Calculated properties

RPBE-D3//r²SCAN+rVV10 gives MoOCl4 adsorbed on amorphous SiO2 with 4.1 F per nm² (coverage 0.69 per nm², intact) (remark: not checked against measurements; one small patch, and a learned potential made the glass; the surface is metastable, as it has a lower form; at best metastable, as a reacted form is lower in r2SCAN+rVV10) a binding energy to the surface (negative if bound) of -0.63 eV.